When Na on Ru's site in amorphous Ru80P20 (mean over sites) is calculated with RPBE on r2SCAN geometries (remark: not checked against measurements; a learned potential made the glass; only 2 sites gave a value; sites were chosen for an easy hop of the host's atom), the dopant–vacancy pair binding energy, adjacent Ru vacancy, positive if attractive is 0.40 eV.